DFT results

According to DFT-r2SCAN, monoclinic Cu₂B₂Se₃S (C2, monoclinic) has a B–S nearest-neighbor distance of 1.95 angstrom, a B–Se nearest-neighbor distance of 2.09 angstrom and a Cu–S nearest-neighbor distance of 2.26 angstrom. According to r2SCAN+rVV10 and r2SCAN, tetragonal BaTe₃ (P4̄2₁m, tetragonal) has a square of the largest thickness-shear coupling factor k of 0.0 %, a maximum effective transverse piezoelectric stress constant of a clamped thin film of 0.09 C/m² and a max. energy harvesting FoM of 0 GPa.